Calculated properties

crystal  space group  system  functional  theoretical band gap [eV]
Mg₃NbO₅  P1, triclinic  -  r2SCAN  1.6
CaMg15Si8  F-43m  -  HSE06  0.7
NiTiTe4  P3m1  -  r²SCAN+rVV10  0.0
Ba2Tc3O8  Cmmm  -  HSE06  2.0
YHfSnN₃  C2/m, monoclinic  -  r²SCAN+rVV10  1.3
CsAlTe₂  C2/c, monoclinic  -  HSE06  2.8
MgSO₃·5H₂O  P-1, triclinic  -  HSE06  6.5
Zn₃ZrS₅  P3m1, trigonal  treated as non-magnetic  r²SCAN+rVV10  0.0
ScB₃S₆  P-6c2, hexagonal  -  r²SCAN+rVV10  2.3
CaMnSiO₅  C2/c, monoclinic  -  r2SCAN  1.9
K2AgVS4  Fddd  -  HSE06  2.4
YWSbO7  P21/c  -  r²SCAN+rVV10  2.7